Computed values

We ran PBE0-D3(BJ)//ωB97X-D3(BJ) on gas-phase TeOF3 fragmenting into TeF3 and atomic oxygen (remark: not checked against measurements) and found that its bond dissociation energy at 0 K is 2.91 eV.
We ran B2GP-PLYP-D3(BJ)//ωB97X-D3(BJ) on the gas-phase dissociation PH2(tBu) → PH(tBu) + H (remark: not checked against measurements) and found that its bond dissociation energy at 0 K is 3.36 eV.